{"formula": "α-Al2O3", "sg": "R-3c", "case": "Cu on Al's site, charge 0, spin 1, about C3 symmetry, nucleus: Al with 6 O at 1.84 to 1.98 Å, 3.24 Å from the atom with the most spin, mean of 3 alike", "xc": "r²SCAN on HSE06 geometries", "²⁷Al CQ [MHz]": 2.05, "∫(ρ↑ − ρ↓) dV over the atom's Voronoi cell [electrons]": 0.001}